Calculated properties

Zn2BeMgO4 (P3m1)
functional: PBEsol
static k value: 14.8

15R-SiC (R3m), at 10 GPa
functional: PBEsol
static k value: 10.4
measured: SiC (15R, R3m) at ambient pressure: static permittivity = 9.7 (in the basal plane)

PbCs2Cl2At2 (I4/mmm), at 1.5 GPa
functional: r2SCAN
static k value: 8.9

Al8CdCaO14 (C2), -0.75% uniaxial strain along [010]
functional: r2SCAN
static k value: 8.7

indium vanadate (Cmcm)
functional: PBEsol+U
static k value: 9.5

NaBa2CsCl6 (R3)
functional: r2SCAN
static k value: 6.2

Ba3S2Te (P-3m1)
functional: PBEsol
static k value: 14.6

BiGaO3 (Pcca), -2.4% uniaxial strain along [001]
functional: r2SCAN+D4
static k value: 24.2

ilmenite-type zinc metatitanate, +1.5% uniaxial strain along [0001]
functional: PBEsol
static k value: 26.6
measured: unstrained ZnTiO3 (R-3): static permittivity = 21 (ceramic, microwave frequency)

potassium thiogallate (I4/mcm)
functional: PBEsol
static k value: 8.4

RbCsNa2SeS (Imm2)
functional: r2SCAN
static k value: 8.6

ScSb2InO6 (R3)
functional: PBEsol
static k value: 12.8

VCsOBrCl3 (P1)
functional: PBEsol
remark: doubtful
static k value: 7.5

LiC2HO2 (P-1)
functional: PBEsol
static k value: 4.7

Sc4Sr3O9 (R3)
functional: PBEsol
static k value: 26.7

AuK3C4N4 (R3c)
functional: PBEsol
static k value: 6.2